- a-Si0.71Sr0.29O1.71: DFT-r2SCAN (remark: a learned potential made the glass) static dielectric constant 6.84
- a-Zr0.68Si0.32O2: DFT-r2SCAN (remark: a learned potential made the glass) static dielectric constant 16.9
- a-Ge0.05Si0.35Se0.6: DFT-r2SCAN (remark: a learned potential made the glass) static dielectric constant 7.07
- a-Si0.94Zn0.06O1.94: DFT-r2SCAN (remark: a learned potential made the glass) static dielectric constant 4.08
- melt-quenched amorphous Nb2O5-ZrO2-TeO2 (molar ratio 19:8.3:72.6): DFT-r2SCAN (remark: a learned potential made the glass) static dielectric constant 23.4
- amorphous As26Ge16Se58: DFT-r2SCAN (remark: a learned potential made the glass) static dielectric constant 10.3
- amorphous In58Sn26Zn16 oxide: DFT-r2SCAN (remark: a learned potential made the glass) static dielectric constant 16.0
- a-Ge0.12Sb0.19Te0.38Se0.31: DFT-r2SCAN (remark: a learned potential made the glass) static dielectric constant 27.0
- amorphous Al54Hf46 oxynitride with 31% N: DFT-r2SCAN (remark: a learned potential made the glass) static dielectric constant 14.4
- a-HfLaAlOxNy (Hf:La:Al = 42:30:28, O:N = 86:14): DFT-r2SCAN (remark: a learned potential made the glass) static dielectric constant 18.6
- a-Si0.19La0.11Te0.7O1.95: DFT-r2SCAN (remark: a learned potential made the glass) static dielectric constant 16.8
- a-Si0.56Al0.44O1.78: DFT-r2SCAN (remark: a learned potential made the glass) static dielectric constant 5.10
- a-Si–C–N–H (34 at.% Si, 28 at.% C, 29 at.% N and 9 at.% H, ρ = 2.686 g/cm³): DFT-r2SCAN (remark: a learned potential made the glass) static dielectric constant 9.74
- a-SiAlOxNy (Si:Al = 86:14, O:N = 19:81): DFT-r2SCAN (remark: a learned potential made the glass) static dielectric constant 8.16
- amorphous Al43Na29Si28 oxide: DFT-r2SCAN (remark: a learned potential made the glass) static dielectric constant 6.47
- a-Sn0.33Zn0.3Zr0.23Ga0.14O1.63: DFT-r2SCAN (remark: a learned potential made the glass) static dielectric constant 15.8